Simulation summary

crystal & symmetry & theory & result \\
\hline
Sr2LaSi6 & P6/mmm & r2SCAN & mean Bader charge (Sr) 1.32 e; mean Bader charge (La) 1.40 e; mean Bader charge (Si) -0.67 e \\
CuSbSe & P213 & r2SCAN & mean Bader charge (Cu) 0.21 e; mean Bader charge (Sb) 0.43 e; mean Bader charge (Se) -0.64 e \\
scandium gold germanide ScAu$_2$Ge & Cmcm & r2SCAN & mean Bader charge (Sc) 1.69 e; mean Bader charge (Au) -0.83 e; mean Bader charge (Ge) -0.03 e \\
CeRu2Ge2 & I4/mmm & r2SCAN & mean Bader charge (Ce) 1.58 e; mean Bader charge (Ru) -0.60 e; mean Bader charge (Ge) -0.19 e \\
potassium silver copper chloride KAg$_2$CuCl$_6$ & P1 & r2SCAN+U+rVV10 & mean Bader charge (K) 0.87 e; mean Bader charge (Ag) 0.74 e; mean Bader charge (Cu) 1.01 e; mean Bader charge (Cl) -0.56 e \\
francium gold hydride FrAuH$_3$ & I4/mmm & r2SCAN & mean Bader charge (Fr) 0.85 e; mean Bader charge (Au) -0.09 e; mean Bader charge (H) -0.25 e \\
Zr$_2$AgIn intermetallic & I4/mmm & r2SCAN & mean Bader charge (Zr) 1.04 e; mean Bader charge (Ag) -1.18 e; mean Bader charge (In) -0.90 e \\
Dy$_2$Pd$_2$In intermetallic & P4/mbm & r2SCAN & mean Bader charge (Dy) 1.56 e; mean Bader charge (Pd) -1.32 e; mean Bader charge (In) -0.49 e \\
CsRbSb2Se4 & C2 & r2SCAN+rVV10 & mean Bader charge (Cs) 0.79 e; mean Bader charge (Rb) 0.82 e; mean Bader charge (Sb) 0.93 e; mean Bader charge (Se) -0.87 e \\
Ni2PdCu3 & R-3m & r2SCAN & mean Bader charge (Ni) 0.03 e; mean Bader charge (Pd) -0.39 e; mean Bader charge (Cu) 0.11 e \\
Nb$_3$Mn$_8$Ga intermetallic & P3m1 & r2SCAN & mean Bader charge (Nb) 0.68 e; mean Bader charge (Mn) -0.23 e; mean Bader charge (Ga) -0.20 e \\
Mg30NiFeO32 & P4/mmm & r2SCAN+U & mean Bader charge (Mg) 1.74 e; mean Bader charge (Ni) 1.25 e; mean Bader charge (Fe) 1.39 e; mean Bader charge (O) -1.72 e \\